DFT results

crystal; space group; case; functional; remark; electron band mass [mₑ]
PbSnS2; Amm2; biaxial ε∥ = -0.5%, (001) plane; MS0; -; 0.21
Y3Ga2Al2N7; R3m; -; r2SCAN+SOC; -; 0.36
C26H10F2N4S2; P-1; P = 3 GPa; r2SCAN+D3(BJ); doubtful: the cell isn't fully relaxed; 0.86
Zn6SSe2Te3; Pm; -; WC; -; 0.10
C16H8Br2As2O2; P2_1/c; -; TASK; doubtful: the cells may differ in a second way, such as a distortion that only some of them made, so their differences needn't come from the stated change; 2.87
Bi3NbO7; C2221; +0.8% biaxial strain in the (010) plane; DFT-r2SCAN; -; 0.65
NiTa2Cl12; P-1; ε = -3.6% along [100], all other strain components zero; r2SCAN+rVV10; doubtful; 3.64
lead(IV) sulfide; P6_3mc; -; MVS; -; 0.35
C24H14N2O2S2; P2_1/c; -; HSEsol; doubtful; 4.30
Sr4PbO5; I4/mmm; -; DFT-r2SCAN; -; 0.23
ordered IrSnSe0.5S0.5; Pc; biaxial ε∥ = -2.4%, (010) plane; r2SCAN+rVV10+SOC; -; 1.83
C10H5ClO3; P-1; P = 2 GPa; r2SCAN+D3(BJ); -; 3.77
Sr2NiWO6; I4/m; +1% uniaxial strain along [001]; vdW-DF-cx; doubtful; 0.70
WRe2S2Se4; Cm; -; r2SCAN+D3(BJ); doubtful: the gap is so narrow that the bands may be inverted; 0.88
LiSr2CuO4; P4/mmm; -; DFT-PBEsol; -; 1.28
gallium vanadate; I4_1/amd; -; DFT-r2SCAN; doubtful; 1.95
C4H4O2; P21; -; SOGGA11; -; 2.47
GaAlSTeSe; P1; biaxially strained by -1.5% in the (100) plane, cell otherwise fixed; DFT-PBEsol; -; 0.26
C6H12N3OP; R3m; -; HSE12s; -; 1.02
Cs2InF5; P4/mmm; -; DFT-r2SCAN; -; 0.61
Sr2Cu2MgO2Se2; I4/mmm; at 8 GPa; DFT-PBEsol; -; 0.21
K2NiF4-type calcium orthogermanate; I4/mmm; biaxial ε∥ = -0.75%, (100) plane; DFT-r2SCAN; -; 0.44
bismuth tribromide; R-3; -; rVV10; -; 0.61
BaLa2O4; Cmcm; +1.5% uniaxial strain along [100]; vdW-DF-C09; -; 0.75
SrO6Br2; C2/c; constrained to the BaO6Br2 lattice; TPSS; doubtful; 1.50
ordered Ga0.5Al0.5N; Cm; biaxial ε∥ = -0.75%, (100) plane; DFT-r2SCAN; -; 0.26
CaPb2Te3; P-3m1; -; DFT-r2SCAN; -; 0.20
Li2SrSe2; P-3m1; -; LDA (VWN); -; 0.62
ordered GaTe0.5S0.5; R3m; -3% [1-100] uniaxial strain; r2SCAN+D3(BJ); doubtful; 0.19
BeAg2TiTe4; Ama2; -; DFT-r2SCAN; -; 0.74
C30H18; C2/c; P = 8 GPa; r2SCAN+D3(BJ); -; 0.71
Sr6SbP5; P31m; -; BLYP; doubtful: the gap is so narrow that the bands may be inverted; 0.27